Computed values

We ran rev-vdW-DF2 on NH2NH adsorbed on Ru(0001) and found that its shortest bond from adsorbate N to surface Ru is 2.12 Å, its N-H bond length within the adsorbate is 1.03 Å and its N-N bond length within the adsorbate is 1.45 Å.
We ran rev-vdW-DF2//r2SCAN+rVV10 on the reaction O-H* + Ru(EtCp)(NC4H4) → O-Ru(NC4H4)* + EtCpH (Ru(EtCp)(NC4H4) = (ethylcyclopentadienyl)(pyrrolyl)ruthenium) on methylated a-SiO2 representing SiOCH, with surface densities of 2.8 nm⁻² for Si-CH3 and 1.4 nm⁻² for OH (surface cell area 1.45 nm²) (remark: r2SCAN+rVV10 missed its lab check on barriers; a lower path may exist; one patch of a glass that a learned potential made; the slab may have a lower form) and found that its activation barrier (from the adsorbed state) is 2.33 eV and its transition-state energy (relative to the separated reactants) is 1.31 eV.
We ran r2SCAN + Kubo-Greenwood on PBEsol geometries on randomly distributed substitutional Al on Ni sites in trigonal Ni2Al3 (P-3m1) (concentration 30% on the nickel sublattice, 12.0 per 100 sites overall, frozen ions, orientationally averaged) (remark: not checked against measurements; many defects may have changed form on relaxing) and found that its residual resistivity is 80.8 μΩ cm and its residual resistivity per defect concentration is 6.7 μΩ cm per % of sites.
We ran r2SCAN+rVV10 on the reaction Si (adatom) + Ga (top layer) → Si (top layer) + Ga (adatom) (incorporation of an adatom) on clean GaAs (110) (1.35 nm² supercell) and found that its Bader charge of the Si atom (as an adatom) is 0.18 e and its Bader charge of the Si atom (in the top layer) is 0.69 e.